Simulation summary

Cs₂Mn₃S₄ (Ibam), Fe_Mn (site 1 of 2), 16.7% Fe substitution | DFT (r2SCAN) (remark: not the ground state) | calculated largest gap near E_F: 0.297 eV | calculated gap between the highest occupied and lowest unoccupied levels: 0.271 eV
SnGeO₄ (Cmmm), neutral v_Ge, supercell size: 24 atoms | LAK | calculated largest gap near E_F: 2.266 eV | calculated gap between the highest occupied and lowest unoccupied levels: 0.000 eV
MgZnO₂ (R3m), neutral v_O (next to 3 Mg and 1 Zn), supercell size: 28 atoms | DFT (PBE) | calculated largest gap near E_F: 2.126 eV | calculated gap between the highest occupied and lowest unoccupied levels: 2.126 eV; vs observed: Mg0.5Zn0.5O (alloy): band gap = 4.5 eV (film)
A-type lanthanum sesquioxide, Cl_O (4-fold site), 1-in-18 replacement | DFT (r2SCAN) | calculated largest gap near E_F: 3.961 eV | calculated gap between the highest occupied and lowest unoccupied levels: 0.000 eV; vs observed: undoped La2O3 (P-3m1): band gap = 5.4 eV
Cd₃HgS₄ (P3m1) | HSE06@PBE | calculated largest gap near E_F: 1.521 eV | calculated gap between the highest occupied and lowest unoccupied levels: 1.521 eV
La₃CuGeSe₇ (P6₃), neutral v_Se (site 3 of 3), supercell size: 24 atoms | hybrid DFT (HSE06) (remark: doubtful: the step to a band edge, which was taken from another method's bands, may not hold here) | calculated largest gap near E_F: 2.063 eV | calculated gap between the highest occupied and lowest unoccupied levels: 2.063 eV; vs observed: undoped La3CuGeSe7 (hexagonal, P63): band gap = 2.0 eV (approximate value)
ZrSnS4 (P3m1) | hybrid DFT (HSE06) | calculated largest gap near E_F: 1.722 eV | calculated gap between the highest occupied and lowest unoccupied levels: 1.722 eV
Al₄PAs₃ (Pmm2) | PBE0@PBE | calculated largest gap near E_F: 2.588 eV | calculated gap between the highest occupied and lowest unoccupied levels: 2.588 eV
CsGdCdTe₃ (Cmcm), neutral Teᵢ, supercell size: 36 atoms | hybrid DFT (HSE06) (remark: doubtful) | calculated largest gap near E_F: 2.105 eV | calculated gap between the highest occupied and lowest unoccupied levels: 2.105 eV | net μ_spin per cell: 42 Bohr magnetons
MgCo₂O₄ (magnesium cobaltite) (Fd3̄m), neutral v_Co, supercell size: 28 atoms | hybrid DFT (HSE06) | calculated largest gap near E_F: 1.049 eV | calculated gap between the highest occupied and lowest unoccupied levels: 0.492 eV | net μ_spin per cell: 3 Bohr magnetons | largest local spin magnetic moment μ_spin: 0.357 Bohr magnetons
GeSi₂N₄ (Cc), neutral v_N (site 4 of 4), supercell size: 28 atoms | HSEsol | calculated largest gap near E_F: 1.421 eV | calculated gap between the highest occupied and lowest unoccupied levels: 0.959 eV | net μ_spin per cell: 0.998 Bohr magnetons | largest local spin magnetic moment μ_spin: 0.148 Bohr magnetons
Ga₂AlInO₆ (R3), neutral Ga_In, supercell size: 40 atoms | HSE06@PBE | calculated largest gap near E_F: 3.897 eV | calculated gap between the highest occupied and lowest unoccupied levels: 3.897 eV